1. missing W atom in an unsupported single layer of 2H-WSe₂ under an in-plane biaxial tensile strain of 2%: r²SCAN+rVV10 most stable charge with Fermi level in mid gap 0.00 e
2. α-cristobalite SiO₂(101) slab with 4.9 Si-H terminations per nm² of surface, butanethiol adsorbed, simulation cell cross-section 1.63 nm²: ωB97M-V//r²SCAN+rVV10 (remark: not checked against measurements) molecular adsorption energy (negative if bound) -0.47 eV
3. amorphous InGaZnO4, O atom (bonded to 1 In, 1 Ga and 1 Zn; 3.99 Å from the defect) at interstitial H (charge +1; as a hydroxyl; nearest metals In at 2.6 Å, Ga at 2.7 Å, Zn at 2.7 Å, Zn at 2.8 Å and Ga at 3.0 Å): r2SCAN (remark: such values missed their lab check; a learned potential made the glass) quadrupole coupling C_Q of ¹⁷O 2.36 MHz, field-gradient asymmetry η 0.25
4. gas-phase dissociative electron attachment e⁻ + CH2C≡CH → CH2C⁻ + CH, parent molecule: propargyl radical: ωB97M-V//ωB97X-D3(BJ) (remark: not checked against measurements) thermochemical threshold energy at 0 K 6.20 eV
5. I substituting for one Ir atom at a depth of 2.3 Å in Al/Ir-terminated IrAl(110): r²SCAN+rVV10 on rescaled rev-vdW-DF2 geometries (remark: the same calculation in rev-vdW-DF2 missed its lab check on pure metals) substitution energy (I taken from gaseous HI minus ½ H2, Ir returned to solid Ir) 6.10 eV, segregation energy (from the like site 4.4 Å deep, negative if this site is favored) -1.64 eV
6. adsorbed CH₃CH(CH₃)OH on the Si termination of C49-TiSi₂(021) (indexed with a < c < b): r²SCAN+rVV10//rev-vdW-DF2 (remark: the same calculation in rev-vdW-DF2 missed its lab check on binding energies) harmonic free energy of adsorption at 10 Pa (200 °C) 0.52 eV, harmonic free energy of adsorption at 10 Pa (300 °C) 0.76 eV, harmonic free energy of adsorption at 10 Pa (400 °C) 1.01 eV
7. silicon-I, Niᵢ, most stable configuration on the diffusion path: HSE06 (remark: a rival form or path lies close; the same calculation in r2SCAN missed its lab check) relaxation volume (charge 0) 4.7 Å³
8. fluorinated (1̄11) surface of monoclinic HfO₂ with 18.3 F atoms per nm², C atom (bonded to 2 O and C) of intact adsorbed acetic acid, 0.76 nm⁻² coverage: r²SCAN ΔSCF on r²SCAN+rVV10 geometries (remark: not checked against measurements; the surface is metastable, as it has a lower form; a bond of the surface opens; less sure, as electrons probably drifted into a level that the hole pulls down) core-level C 1s binding-energy shift (relative to C bonded to 2 O and C in gaseous AcOH) 1.11 eV, final-state (screening) part of the C 1s shift (relative to C bonded to 2 O and C in gaseous AcOH) -1.49 eV